Calculated properties

Formula	Space group	expt.	Functional	Remark	Formation energy [eV/atom]
trigonal MgPbAs₂	P3m1	-	r²SCAN	-	-0.24
CuIn	R-3m	-	r2SCAN+D3(BJ)	doubtful: it includes the strain energy of another functional's geometry	0.20
cubic Ba₂ScNbSe₆	Fm3̄m	-	MACE-MPA-0 (machine-learned potential)	-	-1.41
WMo3S8	Pmm2	-	rev-vdW-DF2	-	-1.02
HfO2	Pca21	HfO2 (phase not stated): formation enthalpy -1140 kJ/mol (298 K)	SevenNet-0 (machine-learned potential)	-	-3.57
tetragonal In₂PN	P4̄m2	-	r²SCAN	-	-0.07
Sb2S3	C2/m	Sb2S3 (orange): formation enthalpy -147.3 kJ/mol, or -0.3053 eV/atom	PET-OMat-S+D3(BJ) (machine-learned potential)	-	-0.34
cubic LiReO₄	Fd3̄m	LiReO4 (phase not stated): formation enthalpy -1060.4 kJ/mol (298.15 K)	RPBE	doubtful: it includes the strain energy of another functional's geometry	-1.69
Ti2SiSn	Pmmm	-	r²SCAN	doubtful: it includes the strain energy of another functional's geometry	-0.28
orthorhombic Ta₂O₅	Pbam	Ta2O5 (phase not stated): formation enthalpy -2100 kJ/mol, or -3.1 eV/atom (298 K)	LDA	-	-3.01
cubic CuNi₄FeS₈	F4̄3m	-	r²SCAN	doubtful: it includes the strain energy of another functional's geometry	-0.41
tetragonal SiGeO₄	I4̄m2	-	PBE	-	-2.04